{"compound": "Mo2NbB4", "space_group": "Immm", "method": "r²SCAN", "C11 [GPa]": 605, "C12 [GPa]": 183, "C13 [GPa]": 176, "C22 [GPa]": 522, "C23 [GPa]": 218, "C33 [GPa]": 555}
{"compound": "C10H14O5", "space_group": "P-1", "method": "r2SCAN+rVV10", "C44 [GPa]": 6.3, "C55 [GPa]": 7.6, "C66 [GPa]": 6.7, "C14 [GPa]": -1.3, "C15 [GPa]": 5.2, "C16 [GPa]": -3.9}
{"compound": "Cr5Te4Se4", "space_group": "C2/m", "method": "r²SCAN", "C11 [GPa]": 63.0, "C12 [GPa]": 36.9, "C13 [GPa]": 36.3, "C22 [GPa]": 92.9, "C23 [GPa]": 32.7, "C33 [GPa]": 83.6}
{"compound": "ordered BeSiAs1.5P0.5", "space_group": "C2", "method": "r²SCAN", "C11 [GPa]": 177, "C12 [GPa]": 53.7, "C13 [GPa]": 34.9, "C22 [GPa]": 153, "C23 [GPa]": 54.2, "C33 [GPa]": 174}
{"compound": "Na2CaCeSe4", "space_group": "P2/m", "method": "r2SCAN+rVV10", "C44 [GPa]": 23.0, "C55 [GPa]": 23.4, "C66 [GPa]": 27.8, "C15 [GPa]": -6.9, "C25 [GPa]": 6.2, "C35 [GPa]": -0.7}
{"compound": "AlZrAg2", "space_group": "P4mm", "method": "r²SCAN", "C11 [GPa]": 133, "C12 [GPa]": 94.7, "C13 [GPa]": 101, "C33 [GPa]": 115, "C44 [GPa]": 69.1, "C66 [GPa]": 49.7}
{"compound": "La2Mo2Si2C", "space_group": "C2/m", "method": "r²SCAN", "C44 [GPa]": 86.6, "C55 [GPa]": 54.3, "C66 [GPa]": 66.8, "C15 [GPa]": 9.0, "C25 [GPa]": -14.0, "C35 [GPa]": -22.6}
{"compound": "Ga3Ni2Ca3", "space_group": "Cmcm", "method": "r²SCAN", "C44 [GPa]": 30.5, "C55 [GPa]": 33.9, "C66 [GPa]": 23.3}
{"compound": "Ti6GaAl", "space_group": "P-6m2", "method": "r²SCAN", "C11 [GPa]": 193, "C12 [GPa]": 95.4, "C13 [GPa]": 61.6, "C33 [GPa]": 228, "C44 [GPa]": 66.7}
{"compound": "BiGa2La", "space_group": "P4/mmm", "method": "r2SCAN+rVV10", "C11 [GPa]": 102, "C12 [GPa]": 47.3, "C13 [GPa]": 36.1, "C33 [GPa]": 98.6, "C44 [GPa]": 43.9, "C66 [GPa]": 40.6}
{"compound": "CoY5Sb2", "space_group": "Pnma", "method": "r2SCAN+rVV10", "C11 [GPa]": 109, "C12 [GPa]": 47.8, "C13 [GPa]": 32.7, "C22 [GPa]": 110, "C23 [GPa]": 50.9, "C33 [GPa]": 99.2}
{"compound": "vivianite-type Co3(PO4)2·8H2O", "method": "r2SCAN+U+rVV10", "C46 [GPa]": -0.7}
{"compound": "Nb2TiSb", "space_group": "Ama2", "method": "r²SCAN", "C11 [GPa]": 254, "C12 [GPa]": 117, "C13 [GPa]": 120, "C22 [GPa]": 236, "C23 [GPa]": 129, "C33 [GPa]": 229}
{"compound": "SnLa6As2Se3", "space_group": "C2/m", "method": "r2SCAN+rVV10", "C46 [GPa]": -10.0}
{"compound": "ABW-type AlCsSiO4", "method": "r²SCAN", "C11 [GPa]": 51.1, "C12 [GPa]": 44.7, "C13 [GPa]": 39.5, "C22 [GPa]": 101, "C23 [GPa]": 23.2, "C33 [GPa]": 129}
{"compound": "MoC4O4F6", "space_group": "P-1", "method": "r2SCAN+U+rVV10", "C45 [GPa]": -0.1, "C46 [GPa]": 0.5, "C56 [GPa]": -3.3}
{"compound": "FeWO3F2", "space_group": "Cmcm", "method": "r2SCAN+U", "C44 [GPa]": 90.4, "C55 [GPa]": 39.5, "C66 [GPa]": 38.0}
{"compound": "Zr3La5N8", "space_group": "R-3m", "method": "r²SCAN", "C11 [GPa]": 297, "C12 [GPa]": 93.6, "C13 [GPa]": 112, "C33 [GPa]": 321, "C44 [GPa]": 101, "C14 [GPa]": -6.8}
{"compound": "BaSbS2F", "space_group": "P-1", "method": "r2SCAN+rVV10", "C45 [GPa]": 0.0, "C46 [GPa]": 1.4, "C56 [GPa]": 0.1}
{"compound": "FeTi2P3O12", "space_group": "R-3c", "method": "r2SCAN+U", "C11 [GPa]": 248, "C12 [GPa]": 116, "C13 [GPa]": 97.5, "C33 [GPa]": 196, "C44 [GPa]": 63.2, "C14 [GPa]": -3.7}
{"compound": "Au3Rh2Hf3", "space_group": "P-62m", "method": "r²SCAN", "C11 [GPa]": 269, "C12 [GPa]": 130, "C13 [GPa]": 122, "C33 [GPa]": 218, "C44 [GPa]": 65.8}
{"compound": "Al2Au2MgCa", "space_group": "P-3m1", "method": "r²SCAN", "C11 [GPa]": 165, "C12 [GPa]": 71.1, "C13 [GPa]": 36.4, "C33 [GPa]": 82.5, "C44 [GPa]": 27.6, "C14 [GPa]": 1.9}
{"compound": "AgAsO3", "space_group": "C2/m", "method": "r²SCAN", "remark": "elastically unstable", "C11 [GPa]": 306, "C12 [GPa]": 117, "C13 [GPa]": 67.6, "C22 [GPa]": 236, "C23 [GPa]": 56.4, "C33 [GPa]": 165}
{"compound": "C7H9BrClNO4", "space_group": "P-1", "method": "r2SCAN+rVV10", "C24 [GPa]": -3.8, "C25 [GPa]": -1.4, "C26 [GPa]": 2.1, "C34 [GPa]": -0.2, "C35 [GPa]": -7.5, "C36 [GPa]": 0.1}